When interstitial O in monoclinic ZrO2 (net spin 1 μB at charge +1 and 0 μB at charge 0) is calculated with HSE (remark: one charge is never the lowest (negative U); from an extrapolated curve; such values missed their lab check), the relaxation energy (charge +1, from the geometry of charge 0) is 1.31 eV.

When the reaction of Ta(OH)3Cl2 with H2O to form Ta(OH)4Cl and HCl in the gas phase is calculated with ωB97X-D3(BJ), the activation entropy at 298 K and 1 bar (from separated reactants, singlet path) is -150.5 J/(mol K) and the zero-point contribution to the activation enthalpy (from separated reactants, singlet path) is -2.7 kJ/mol.

We ran ωB97M-V/C-PCM//B3LYP-D4 with no outer waters and a literature proton hydration energy on the aqueous equilibrium [Cr(C3H2O4)(H2O)4]⁺ ⇌ [Cr(C3H2O4)(OH)(H2O)3] + H⁺ (ligand, in any protonation state: malonate) (remark: the same calculation in ωB97M-V/SMD missed its lab check) and found that its pKa at 25 °C is -2.1.

We ran HISS on missing O atom with H added, near the boundary of amorphous Al2O3 on amorphous InGa3Zn2O8 (1.2 Å into the amorphous Al2O3 from interface 1) (remark: one site in one model; one charge is only metastable; the defect moves or rebonds away from this site; the same calculation in HSE06 missed its lab check) and found that its transition level above valence band of amorphous InGa3Zn2O8 (+1/0) is 5.38 eV and its transition level above valence band of amorphous InGa3Zn2O8 (+1/-1) is 4.74 eV.

When one Kr atom in SnO2 (amorphous) (at one cell's bottleneck, in a ring of 5 Sn and 5 O atoms, centred 1.56 Å from the nearest atom of the undisturbed glass, closest contact Kr to O 2.45 Å) is calculated with r2SCAN on r2SCAN+rVV10 geometries (remark: not checked against measurements; a learned potential made the glass; bonds of the glass change; a lower path may be missing), the barrier to permeation (highest point of the easiest path through the glass, relative to the free gas) is 6.38 eV and the barrier to diffusion (highest point of the easiest path through the glass, relative to the lowest site) is 3.57 eV.

When the band of the C-H stretch of CH2 bonded to C and N (the 3rd highest in wavenumber of 3 such; one mode per cell) at the reacting site after the step O-H* + SiMe3(NC4H8) → O-SiMe2(NC4H8)* + CH4 on SiO2 (amorphous, surface OH: 4.1 nm⁻²) (1.5 nm² cell) is calculated with r2SCAN+rVV10 (remark: such values missed their lab check in r2SCAN+rVV10; one small patch, and a learned potential made the glass; the product may have lower forms), the harmonic wavenumber is 2979 cm-1, the anharmonic wavenumber (Morse estimate) is 2844 cm-1 and the harmonic wavenumber with D in place of H is 2172 cm-1.

We ran ωB97M-V/SMD//B3LYP-D4 on the splitting of the Ge–N bond of GeF3-NHGe(OH)3 (a molecular model of the oxidised surface of germanium nitride) on reaction with HCl in water (3 further explicit waters, etchant at 1 mol/L, its parts already together, associative path) (remark: this method missed its lab check) and found that its Gibbs energy of the fourth intermediate relative to the separated reactants (adduct, 25 °C) is -52.3 kJ/mol and its Gibbs energy of the product complex relative to the separated reactants (25 °C) is -64.2 kJ/mol.

We ran r²SCAN on an O atom (bonded to 1 In and 3 Zn; to 2 In and 2 Zn without the defect; 3.28 Å from the defect) at an O vacancy (charge +2; the missing O was bonded to 2 In and 2 Zn; nearest metals Zn at 2.2 Å, Zn at 2.2 Å, Ga at 2.7 Å, In at 2.8 Å and In at 2.9 Å) in a-InGaZnO (In:Ga:Zn = 1:1:4) (remark: not checked against measurements; a learned potential made the glass; without the cell's charged background, about 0.2 eV higher per unit of positive charge; with the core hole its sign may differ) and found that its initial-state O 1s binding-energy shift (relative to its element's mean in the defect-free film) is -0.39 eV and its initial-state O 1s binding-energy shift (relative to the same atom without the defect) is -0.04 eV.

We ran r2SCAN+rVV10 on Fe_6 cluster on 1L-WS2 (lowest heaped or upright form) and found that its shortest Fe-Fe distance within the cluster is 2.30 Å, its shortest distance to a surface S atom is 2.19 Å, its net Bader charge on the cluster is 1.20 e, its net Hirshfeld spin moment on the cluster is 17.9 μB and its adhesion energy against the free cluster frozen in this shape (positive if bound) is 2.74 eV.

When a Ga atom (neighbours O at 1.81, 1.86 and 1.87 Å; H at 1.63 Å; nearest metal Ga at 2.95 Å; 1.63 Å from the defect) at an O vacancy holding one H (charge +1; as H on metal; the missing O was bonded to 3 Ga and 1 Zn; nearest metals Ga at 1.8 Å, Ga at 2.0 Å, Ga at 2.4 Å, Zn at 2.6 Å and Ga at 3.6 Å) in amorphous In-Ga-Zn oxide (In:Ga:Zn = 1:4:1) is calculated with r²SCAN (remark: not checked against measurements; a learned potential made the glass; without the cell's charged background, about 0.2 eV higher per unit of positive charge; with the core hole its sign may differ), the initial-state Ga 1s binding-energy shift (relative to its element's mean in the defect-free film) is 0.28 eV and the initial-state Ga 1s binding-energy shift (relative to the same atom without the defect) is 0.36 eV.

When the recoil ejection of W from the surface of F-modified W(110) (4.7 F nm⁻² added to the bare surface) (kick along the outward normal to the W atom, which has 10 W-W and 1 W-F bonds to the surface and lies 1.59 Å below the highest atom, 0.85 nm² cell at 0 K, one trajectory after a recoil of 11.67 eV) is calculated with r2SCAN molecular dynamics, the kinetic energy of the W along the normal (at 157.01 fs) is 1.62 eV, the kinetic energy of the W along the normal (at 199.51 fs) is 1.18 eV and the kinetic energy of the W along the normal (at 245.27 fs) is 0.97 eV.

We ran r²SCAN on an In atom (bonded to 5 O; to 6 O without the defect; 2.30 Å from the defect) at an O vacancy (charge +2; the missing O was bonded to 3 In and 1 Ga; nearest metals In at 2.3 Å, In at 2.3 Å, Ga at 2.5 Å, In at 2.9 Å and Ga at 3.6 Å) in a-InGaO (In:Ga = 1:2) (remark: not checked against measurements; a learned potential made the glass; includes a lasting rearrangement of the glass; without the cell's charged background, about 0.2 eV higher per unit of positive charge; with the core hole its sign may differ) and found that its initial-state In 1s binding-energy shift (relative to its element's mean in the defect-free film) is 0.45 eV and its initial-state In 1s binding-energy shift (relative to the same atom without the defect) is 0.19 eV.

We ran r²SCAN on ruthenium at the coincidence-lattice interface of iridium (111) with the nitrogen-terminated (0001) face of WC-type TaN (substituting for Ir 1.0 Å from the interface plane, one solute atom per 1.02 nm², matched at 16:13 surface cells, rotated by 13.9°, TaN strained by 2.7% and 2.7%) (remark: not checked against measurements; an idealized interface, with no sites tried inside the TaN) and found that its segregation energy from a substitutional site in bulk Ir (negative if bound) is -0.01 eV.

We ran r²SCAN on a P-for-Ge substitution in zinc-blende SiGe (an ordered alloy, charge +1, Td symmetry, atom: the defect's P, with 4 Si as neighbours) and found that its single-atom (Einstein) wavenumber (stiffest axis, with all other atoms held) is 321 cm-1, its single-atom (Einstein) wavenumber (middle axis, with all other atoms held) is 321 cm-1 and its single-atom (Einstein) wavenumber (softest axis, with all other atoms held) is 321 cm-1.

We ran PBEsol on HSE06 geometries on B on Mg's site next to Na on Mg's site in MgO in Fm-3m (charge -1, spin 1/2, about Cs symmetry, nucleus: B with 3 O at 1.52 to 1.57 Å, 2 Mg at 2.53 Å and 1 Na at 2.56 Å, part of the defect and with the most spin) and found that its isotropic ¹¹B hyperfine coupling a is 524 MHz, its axial ¹¹B hyperfine coupling b (A∥ = a + 2b) is 28.5 MHz, its quadrupole coupling eQVzz/h of ¹¹B is -0.55 MHz and its net spin on the atom (in its Voronoi cell) is 0.511 electrons.

When a single Ta adatom on 1.5% biaxially tensile-strained Ir(111) is calculated with r2SCAN+rVV10 (remark: this method missed its lab check on metal adatoms; the program warned about an electronic state), the adsorption energy from the free atom (negative if bound) is -8.568 eV.

We ran HSE on H interstitial close to the Ge(001)/GeO2 interface (0.3 Å into the amorphous GeO2 from interface 2, bonded to 1 O at charge +1, bonded to 1 O at charge -1) (remark: one site in one model; the H stays a proton, with its electrons on the stack's own atoms; this method missed its lab check) and found that its isotropic Ge-73 hyperfine coupling of the atom with the most spin (charge state 0) is -430.9 MHz.

We ran HSE06 on r2SCAN geometries on interstitial Ir in amorphous TiSi2O6 (charge +1, mean over cells) (remark: not checked against measurements; a learned potential made the glass; a lower path may be missing) and found that its barrier to migrate 10 Å from its lowest site is 2.25 eV.

When perovskite BaZrO3 with 1 Y and 1 Nb both substituting for Zr per 8 formula units (lowest arrangement found, stress-free, space group P4/m, pseudocubic axes a ≤ b ≤ c) is calculated with DFT-LDA (remark: not checked against measurements), the lattice constant a is 4.138 Å, the lattice constant b is 4.138 Å, the lattice constant c is 4.175 Å, the volume per formula unit is 71.48 Å³ and the mean bond angle at the anions that join octahedra is 170.8 degrees.

We ran HSE06 on r2SCAN geometries on He_i at the C core of the vacancy-type Frank partial in SiC in P63mc, No. 186 (4H polytype, Burgers vector 1/4[0001], line along ⟨11-20⟩, fault plane (0001), lowest core structure found, one defect per 12.3 Å of line) (remark: not checked against measurements; an electronic state is unsure) and found that its most stable charge state (at the core, Fermi level at mid-gap) is 0.00 e, its most stable charge state (in the bulk, Fermi level at mid-gap) is 0.00 e and its transition level above the bulk valence band (+2/0, at the core) is 1.04 eV.

We ran PBEsol ΔSCF on HSE06+D3(BJ) geometries on a Hf atom (bonded to 5 O at 1.95 to 2.24 Å and 1 F at 2.18 Å; bonded to the added F; 2.3 Å into the amorphous HfO2 from the interface) at an O vacancy with added F (charge +1; 1.0 Å into the amorphous HfO2 from the interface) in a stack of amorphous HfO2/monolayer MoS2 stack (remark: atoms' shifts narrowly missed their lab check; one small model of the interface; the frozen core made Hf's shifts 21% too large in test molecules) and found that its core-level Hf 4f binding-energy shift (relative to the same atom without the defect) is 0.65 eV, its initial-state part of the Hf 4f shift (relative to the same atom without the defect) is 0.60 eV and its final-state (screening) part of the Hf 4f shift (relative to the same atom without the defect) is 0.05 eV.

When InGaZnO4 (R3m) with Sc on 11.1% of the Ga sites (1.4×10²¹ cm⁻³) (crystal with Ga and Zn in separate layers, periodic array of neutral dopants, at the undoped r2SCAN lattice, no spin-orbit coupling) is calculated with TASK on r2SCAN geometries (remark: the same calculation in HSE06 missed its lab check), the computed change in the band gap on doping (between the host-like band edges) is 0.134 eV.

We ran transition-state theory on HSE06//r2SCAN+rVV10 with r2SCAN+rVV10's prefactor on an isolated Al adatom on a 1T-HfSe2 monolayer (remark: the same calculation in r2SCAN+rVV10 missed its lab check on barriers; the program warned about an electronic state; may depend on the cell and k-mesh; only a scale, as the barrier is under 3 kT) and found that its rate per path of hopping in the easiest direction (400 °C) is 1.9e+11 s⁻¹.

When the reaction WOCl4* + Si* → WOCl3* + SiCl* on Si-terminated tetragonal WSi2(112) precovered with 12.1 O per nm² (1.24 nm² cell) is calculated with optB88-vdW//rev-vdW-DF2 (remark: the same calculation in rev-vdW-DF2 missed its lab check on clean surfaces' barriers; the surface itself rearranges; the layer rearranges into a higher form than its reference, and a lower one may exist; an adsorbed state may be short-lived; the barrier may be far too high, as the path may not begin at the reactant's lowest pose; may include a further rebuilding of the surface; a lower path may have been missed), the reverse activation barrier from the separately adsorbed products is 3.73 eV.